Calculated properties

Rb3MnFeSe4 (Cmm2, No. 35) by DFT-r2SCAN => ρ_calc 3.78 g/cc, formation energy with respect to competing phases 18 meV atom⁻¹, atomization energy per atom 3.37 eV atom⁻¹
Li2MgSiS4 (Pmn21, No. 31) by r2SCAN+rVV10 => ρ_calc 2.03 g/cc, formation energy with respect to competing phases -1 meV atom⁻¹, atomization energy per atom 4.11 eV atom⁻¹
LaCo2Ni2B4 (P-4, No. 81) by DFT-r2SCAN => ρ_calc 7.14 g/cc, formation energy with respect to competing phases 60 meV atom⁻¹, atomization energy per atom 5.65 eV atom⁻¹, density of states at the Fermi level 0.40 per eV per atom
MnTeO4 (I41md, No. 109) by r2SCAN+U => ρ_calc 5.81 g/cc, formation energy with respect to competing phases 69 meV atom⁻¹, density of states at the Fermi level 0.21 per eV per atom